First-principles data

## Ti4MnIn3 [P4/mmm]
DFT (r2SCAN) results
Mn-site V_zz: 3.30 ×10²¹ V/m²
Mn quadrupolar asymmetry parameter η_Q: 0.00
magnitude of e²qQ/h at the Mn site: 26.3 MHz
highest nuclear quadrupole resonance frequency of manganese: 7.89 MHz

## monoclinic KCuSe3 [C2/c]
r²SCAN+rVV10 results
K-site V_zz: -0.89 ×10²¹ V/m²
K quadrupolar asymmetry parameter η_Q: 0.47
magnitude of e²qQ/h at the K site: 1.30 MHz
highest nuclear quadrupole resonance frequency of potassium: 0.675 MHz
Cu-site V_zz: 4.74 ×10²¹ V/m²
Cu quadrupolar asymmetry parameter η_Q: 0.64

## monoclinic Mg8IrBi2 [C2/m]
DFT (r2SCAN) results
Bi-site V_zz: -6.16 ×10²¹ V/m²
Bi quadrupolar asymmetry parameter η_Q: 0.99
magnitude of e²qQ/h at the Bi site: 62.8 MHz
highest nuclear quadrupole resonance frequency of bismuth: 9.59 MHz

## CaRh3GaSi [P-6m2]
DFT (r2SCAN) results
Ga-site V_zz: -7.15 ×10²¹ V/m²
Ga quadrupolar asymmetry parameter η_Q: 0.00
magnitude of e²qQ/h at the Ga site: 29.6 MHz
highest nuclear quadrupole resonance frequency of gallium: 14.8 MHz
Si-site V_zz: -3.48 ×10²¹ V/m²
Si quadrupolar asymmetry parameter η_Q: 0.00

## YSc2Pd4Al [R-3m]
DFT (r2SCAN) results
Al-site V_zz: -0.82 ×10²¹ V/m²
Al quadrupolar asymmetry parameter η_Q: 0.00
magnitude of e²qQ/h at the Al site: 2.92 MHz
highest nuclear quadrupole resonance frequency of aluminum: 0.876 MHz

## orthorhombic K3LuB24 [Amm2]
DFT (r2SCAN) results
Lu-site V_zz: -5.96 ×10²¹ V/m²
Lu quadrupolar asymmetry parameter η_Q: 0.72
magnitude of e²qQ/h at the Lu site: 503 MHz
highest nuclear quadrupole resonance frequency of lutetium: 102 MHz

## monoclinic Eu(OH)Br [C2/m]
DFT (r2SCAN) results
Br-site V_zz: 2.53 ×10²¹ V/m²
Br quadrupolar asymmetry parameter η_Q: 0.09
magnitude of e²qQ/h at the Br site: 18.9 MHz
highest nuclear quadrupole resonance frequency of bromine: 9.44 MHz

## HgO2 [C2/m]
r²SCAN+rVV10 results
O-site V_zz: 26.2 ×10²¹ V/m²
O quadrupolar asymmetry parameter η_Q: 0.68
magnitude of e²qQ/h at the O site: 16.2 MHz
highest nuclear quadrupole resonance frequency of oxygen: 4.53 MHz

## monoclinic C8H20NiO4P2S4 [P21/c]
r²SCAN+rVV10 results
Ni-site V_zz: -20.5 ×10²¹ V/m²
Ni quadrupolar asymmetry parameter η_Q: 0.08
magnitude of e²qQ/h at the Ni site: 80.3 MHz
highest nuclear quadrupole resonance frequency of nickel: 40.2 MHz
P-site V_zz: -2.45 ×10²¹ V/m²
P quadrupolar asymmetry parameter η_Q: 0.35

## tetragonal HfNi4Al3 [P4/mmm]
DFT (r2SCAN) results
Hf-site V_zz: -5.94 ×10²¹ V/m²
Hf quadrupolar asymmetry parameter η_Q: 0.00
magnitude of e²qQ/h at the Hf site: 484 MHz
highest nuclear quadrupole resonance frequency of hafnium: 104 MHz
Ni-site V_zz: 0.89 ×10²¹ V/m²
Ni quadrupolar asymmetry parameter η_Q: 0.12

## tetragonal SrCa2LaPd [P4/mmm]
DFT (r2SCAN) results
Pd-site V_zz: 17.6 ×10²¹ V/m²
Pd quadrupolar asymmetry parameter η_Q: 0.00
magnitude of e²qQ/h at the Pd site: 281 MHz
highest nuclear quadrupole resonance frequency of palladium: 84.2 MHz

## hexagonal BaNi2Ga9 [P6/mmm]
DFT (r2SCAN) results
Ba-site V_zz: 1.08 ×10²¹ V/m²
Ba quadrupolar asymmetry parameter η_Q: 0.00
magnitude of e²qQ/h at the Ba site: 6.18 MHz
highest nuclear quadrupole resonance frequency of barium: 3.09 MHz
Ni-site V_zz: -1.33 ×10²¹ V/m²
Ni quadrupolar asymmetry parameter η_Q: 0.00

## tetragonal YNiRuP2 [I-4m2]
DFT (r2SCAN) results
Y-site V_zz: -2.20 ×10²¹ V/m²
Y quadrupolar asymmetry parameter η_Q: 0.00
Ni-site V_zz: -0.74 ×10²¹ V/m²
Ni quadrupolar asymmetry parameter η_Q: 0.00
magnitude of e²qQ/h at the Ni site: 2.90 MHz
highest nuclear quadrupole resonance frequency of nickel: 1.45 MHz

## orthorhombic MgAu5Zn6 [Immm]
DFT (r2SCAN) results
Mg-site V_zz: 0.99 ×10²¹ V/m²
Mg quadrupolar asymmetry parameter η_Q: 0.42
magnitude of e²qQ/h at the Mg site: 4.75 MHz
highest nuclear quadrupole resonance frequency of magnesium: 1.38 MHz

## orthorhombic Ca4Pt3Cu [Pmm2]
DFT (r2SCAN) results
Cu-site V_zz: 4.14 ×10²¹ V/m²
Cu quadrupolar asymmetry parameter η_Q: 0.88
magnitude of e²qQ/h at the Cu site: 22.0 MHz
highest nuclear quadrupole resonance frequency of copper: 12.4 MHz

## Mg8PtAg2 [C2/m]
DFT (r2SCAN) results
Ag-site V_zz: 3.20 ×10²¹ V/m²
Ag quadrupolar asymmetry parameter η_Q: 0.37